First-principles data

r²SCAN run on Cs3KPt2C4 (P3m1) (remark: doubtful: it includes the strain energy of another functional's geometry) finished: mixing energy relative to Cs2PtC2 and K2PtC2 in the P-3m1 structure = 16.96 meV/atom